Calculated properties

Cu₄O₃(O₂) (space group No. 5); r²SCAN+U+rVV10; formation energy -0.65 eV/atom